With GGA-PBEsol, we obtain for monoclinic Zr<sub>3</sub>Pd<sub>2</sub>Ni<sub>2</sub>Bi<sub>2</sub>As<sub>2</sub> (space group Pm) a formation energy of -0.64 eV per atom.